Simulation summary

InGaAl2S6 in R3, no. 146 was studied in HSEsol (remark: doubtful: it includes the strain energy of another functional's geometry), where its energy of mixing from GaAlS3 and InAlS3 in the R3c structure equals 4.810 meV/atom.
Within r²SCAN, the (001) surface of PdNiGe in P4/nmm, no. 129 (6.2 Å film) is found to have a work function of 4.44 eV.
The (11-20) surface of BiSb in R3m (11.2 Å film) was studied in LDA, where its electron affinity equals 4.54 eV.
Neutral Cl on the P site in Ba2PCl in R-3m, no. 166 (28-atom cell, from the pure elements) was studied in MS2 (remark: doubtful: it includes the strain energy of another functional's geometry), where its defect formation energy equals -1.21 eV.
Within MACE-MPA-0 (machine-learned potential), a neutral Ta-site vacancy in TaMoS4 in P-6m2, no. 187 (24-atom cell, from the pure elements) (remark: doubtful: it includes the strain energy of another functional's geometry) is found to have a defect formation energy of 5.47 eV.
Within GGA-PBE, a neutral Cu vacancy in CoCuAl4 in P4/mmm (24-atom cell) is found to have a density of states within about 0.4 eV of the Fermi level of 0.466 states/eV per atom.
The (010) surface of WSiGe in Cmmm, no. 65 (11.9 Å film) was studied in GGA-PBE (remark: doubtful: it includes the strain energy of another functional's geometry), where its surface energy equals 1.68 J/m2.
Within GGA-PBE, a neutral Si interstitial in GeSiCSn in P3m1, no. 156 (32-atom cell, from the pure elements) (remark: doubtful: it includes the strain energy of another functional's geometry) is found to have a defect formation energy of 3.90 eV.